Calculated properties

rhombohedral Co3GaN (R-3m) by r2SCAN meta-GGA → cell length a 5.265 Å, length of lattice vector c 6.445 Å
cubic Laves phase uranium dialuminide, lutetium on the uranium site, 1 out of 8 by DFT (PBEsol) → cell length a 7.626 Å, average distance from the dopant site to its 16 nearest neighbors 3.214 Å, relative change in volume per atom 0.451 %